{"compound": "PtBi3", "space_group": "Im-3", "method": "r2SCAN+rVV10", "Vzz(Pt) [×10²¹ V/m²]": -0.41, "η of the EFG at Pt": 0.00}
{"compound": "monolayer Bi2Te3 stacked on monolayer MoSSe", "method": "r2SCAN+rVV10 with HSE06 band edges", "remark": "this method failed a lab check: barrier for holes", "valence band discontinuity ΔEv (positive if higher in MoSSe) [eV]": -0.015}
{"compound": "yavapaiite-type BaHf(PO4)2", "system": "vacant O site, atomic position 4i: 0.31, 0, 0.9", "method": "HSE06", "remark": "further charges may be stable", "transition level (+2/0) above Ev [eV]": 3.01, "transition level (+2/0) below Ec [eV]": 3.81}
{"compound": "YAuAl", "space_group": "P-6m2", "method": "r2SCAN", "Vzz(Au) [×10²¹ V/m²]": 43.8, "η of the EFG at Au": 0.00, "modulus of the gold nuclear quadrupole coupling e²Qq/h [MHz]": 579, "maximum gold nuclear quadrupole resonance (NQR) frequency [MHz]": 289}
{"compound": "SrRuB", "space_group": "P4/nmm", "method": "r2SCAN+rVV10", "ρλ product along the least favorable axis [×10⁻¹⁶ Ω m²]": 171}
{"compound": "Mg2Au", "space_group": "Pnma", "method": "r2SCAN", "Vzz(Au) [×10²¹ V/m²]": 10.7, "η of the EFG at Au": 0.35, "modulus of the gold nuclear quadrupole coupling e²Qq/h [MHz]": 141, "maximum gold nuclear quadrupole resonance (NQR) frequency [MHz]": 71.9}
{"compound": "K3Ac2CdO6", "space_group": "C2/m", "method": "HSE06", "calculated bandgap [eV]": 0.18}
{"compound": "Hg5Te4S", "space_group": "R3m", "system": "hole carriers", "method": "r2SCAN with spin–orbit coupling", "remark": "The undoped crystal's own electrons and holes change the coefficient by 10 μV/K or more up to 10¹⁹ per cm³ at 300 K, up to 10²⁰ at 600 K and up to 10²⁰ at 900 K, and the second set's often at heavier doping and lower temperature too. Those values, of which some even have their sign reversed, hang on the gap, and on giving electrons and holes the same relaxation time. r2SCAN usually makes a gap too narrow", "S (600 K, doping 1e+18 cm⁻³) [uV/K]": -1}